Computed values

| formula | symmetry | system | theory | remark | result |
|---|---|---|---|---|---|
| Ba2TiSnO6 | #123 | +3% axial strain along [001] at fixed cross-section | DFT-PBE | - | average distance from each atom to its closest neighbor 2.209 Å; d_min(Ba–first shell) 2.897 Å; distance from barium to the furthest atom in its first coordination sphere 2.950 Å |
| ordered AlSe0.5S0.5 | - | two-dimensional crystal, biaxial strain ε∥ = +1.5% | DFT-PBEsol | - | average distance from each atom to its closest neighbor 2.398 Å; vertical height h between the lowest and highest atoms 4.788 Å; d_min(S–first shell) 2.355 Å; distance from sulfur to the furthest atom in its first coordination sphere 2.355 Å |
| TaS2 | - | two-dimensional crystal, biaxial strain ε∥ = +1% | DFT-PBE | - | average distance from each atom to its closest neighbor 2.491 Å; vertical height h between the lowest and highest atoms 3.105 Å; d_min(Ta–first shell) 2.491 Å; distance from tantalum to the furthest atom in its first coordination sphere 2.491 Å |
| Ta4NbCr3C4 | Pm | +5.4% shear strain between [001] and [010] | DFT-r2SCAN | - | average distance from each atom to its closest neighbor 2.049 Å; d_min(Cr–first shell) 1.977 Å; distance from chromium to the furthest atom in its first coordination sphere 2.071 Å |
| ordered AlP0.875As0.125 | #8 | at the lattice parameters of Ga8P7As | DFT-PBEsol | - | average distance from each atom to its closest neighbor 2.291 Å; mean distance between the aluminum site and the 4 closest atoms 2.409 Å |
| Cr3MoO12 | #99 | - | DFT-r2SCAN | doubtful | average distance from each atom to its closest neighbor 1.682 Å; c 9.039 Å |
| TiSi2-type TiGe2 | - | +1.8% shear, axes [010] and [001] | DFT-PBEsol | - | average distance from each atom to its closest neighbor 2.607 Å; d_min(Ti–first shell) 2.607 Å; distance from titanium to the furthest atom in its first coordination sphere 2.884 Å |
| Fe5CoNi2B8 | #6 | +2% axial strain along [100] at fixed cross-section | DFT-PBEsol | - | average distance from each atom to its closest neighbor 1.954 Å; d_min(Co–first shell) 2.097 Å; distance from cobalt to the furthest atom in its first coordination sphere 2.131 Å |